According to DFT-PBE, TiRuSi (space group Pnma) has a density of states within about 0.4 eV of the Fermi level of 0.606 states/eV per atom.
According to DFT-PBEsol, K₂PdC₂ (space group P3̄m1) (-2.25% biaxial strain in the (10-10) plane) has a lowest optical phonon at the zone centre (negative if imaginary) of 51.81 cm⁻¹.
At the DFT-PBEsol level, Ti₂SnO₆ (space group C222) shows a lowest optical phonon at the zone centre (negative if imaginary) of -36.22 cm⁻¹.
At the DFT (LDA) level, CuGaS₂ (space group P3m1) (+1% biaxial strain in the (10-10) plane) shows a mean Fermi velocity of 2.307 10⁵ m/s.
At the DFT-r2SCAN level, Fe₅Pt₂Ni₃ (space group P4/mmm) shows a net moment of 1.7 μB per atom.
At the DFT-PBEsol level, Pb2SnHfO6 (space group P4/mmm) shows a calculated band gap of 2.4 eV.
According to DFT-r2SCAN, TaNb4CrN6 (space group P3m1) (-0.8% uniaxial strain along [11-20]) has a lattice constant a of 2.924 Å, a lattice constant c of 16.94 Å, a density of 9.166 g/cm³, a mean distance to the nearest neighbour of 2.184 Å, a shortest distance from Nb to its first shell of neighbours of 2.200 Å and a longest distance from Nb to its first shell of neighbours of 2.230 Å.
At the revTPSS level, KLuS2 (space group R-3m) shows a mean electron mass of 0.46 electron masses.